DFT results

Ag2 Ge1 Sn3 Te6 (No. 2) by SOGGA → density of states within about 0.4 eV of the Fermi level 0.359 states/eV per atom
MgCdHg6Se8 (Amm2), neutral Se vacancy (next to 1 Cd and 3 Hg), 32-atom cell, from the pure elements by r²SCAN → formation energy 1.53 eV